At the MACE-MPA-0 (machine-learned potential) level, MoCrN2 (No. 123) shows an average volume per atom of 9.6 Å3/atom.